{"formula": "o-Hf0.5Zr0.5O2(100) on a-SiO2", "case": "O atom (bonded to 1 Si at 1.60 Å and 1 Hf at 2.00 Å with an angle of 127°; 2.9 Å from the defect's centre; 1.2 Å into the amorphous SiO2 from the interface) at an O vacancy with added N (charge -1; 0.8 Å into the orthorhombic Hf0.5Zr0.5O2 from the interface) in a stack", "xc": "PBEsol ΔSCF on HSE06 geometries", "remark": "atoms' shifts narrowly missed their lab check; one small model of the interface; the alloy is an ordered stand-in; includes this model's interface dipole", "O 1s BE shift with respect to the mean line of pristine o-Hf0.5Zr0.5O2 [eV]": -0.17, "initial-state part of the O 1s shift relative to the mean line inside the orthorhombic Hf0.5Zr0.5O2 without the defect [eV]": -0.98, "final-state contribution to the O 1s core-level shift relative to the average line inside defect-free orthorhombic Hf0.5Zr0.5O2 [eV]": 0.81}
{"formula": "amorphous In-Ga-Zn-O (In:Ga:Zn = 5:1:6)", "case": "O atom (of a hydroxyl; neighbours In at 2.24 Å (which has 6 O), In at 2.28 Å (6 O), In at 2.34 Å (6 O); H at 0.996 Å; 1.0 Å from the defect) at interstitial H (charge +1; as a hydroxyl; nearest metals Zn at 2.4 Å, In at 2.5 Å, In at 2.6 Å, In at 2.7 Å and In at 3.0 Å)", "xc": "HSE06 ΔSCF on r2SCAN geometries", "remark": "a learned potential made the glass; the structure isn't a minimum in HSE06; without the cell's charged background, about 0.2 eV higher per unit of positive charge", "O 1s core-level binding energy shift relative to the O average in the defect-free film [eV]": 1.24}
{"formula": "TiN(001)/m-HfO2(010)/TiN(001) (+7.5 O/nm²)", "case": "O atom (bonded to 1 Ti at 1.98 Å and 2 Hf at 2.12 Å; 2.4 Å from the defect's centre; 1.9 Å into the monoclinic HfO2(010) from the electrode's outer plane) at an O vacancy (4.1 Å into the monoclinic HfO2(010) from the electrode's outer plane) in a stack", "xc": "r2SCAN ΔSCF", "remark": "atoms' shifts narrowly missed their lab check; one small model of the interface; includes a wider rearrangement of the stack; atoms move off their sites; the defect has rebonded away from its first site; a lower structure may be missing; the shift's zero is unsure by a few tenths of an eV", "O 1s BE shift (zero at the mean line of defect-free monoclinic HfO2(010), 3–5.5 Å from the metal) [eV]": -0.19}
{"formula": "monoclinic HfO2", "sg": "P21/c", "case": "Ba on Hf's site next to interstitial H, charge -1, atom: O with 2 Hf at 1.94 to 2.05 Å and 1 Ba at 2.38 Å, 2.4 Å from the defect", "xc": "PBEsol ΔSCF on r2SCAN geometries", "remark": "such values missed their lab check", "O 1s core-level shift relative to the same site in the perfect crystal [eV]": -0.85, "O 1s BE shift referenced to the mean over O sites in the pristine host [eV]": -1.08}